DFT results

atomic I adsorbed on Si-terminated TaSi2(10-12) precovered with 6.5 I per nm², simulation cell of 1.53 nm² in the surface plane by optB88-vdW//rev-vdW-DF2 (remark: the same calculation in rev-vdW-DF2 missed its lab check on clean surfaces; the search may have missed a lower arrangement of the layer) => adsorption energy (negative values indicate binding) -1.22 eV
amorphous In2O3, In atom (bonded to 6 O; 2.92 Å from the defect) at interstitial H (charge -1; as H on metal; nearest metals In at 1.9 Å, In at 2.0 Å, In at 2.9 Å, In at 3.0 Å and In at 3.2 Å) by HSE06 on r²SCAN geometries (remark: such values missed their lab check, which had only other elements; a learned potential made the glass; usually not the lowest form at this charge; the sign means little, as η is near 1) => C_Q (e²qQ/h) of ¹¹⁵In 166 MHz